According to r2SCAN+U, Al3Fe2O12Y3 (Ia-3d, no. 230) (at 300 K) has a lattice thermal conductivity at a grain size of 100 nm of 3.8 W/(m·K), a heat capacity at constant volume (Cv) of 2.66 MJ/(m³ K), a heat-capacity-weighted phonon–phonon linewidth in per cent of frequency of 1.6 and a cubic force at classical thermal amplitudes (% of harmonic) of 14.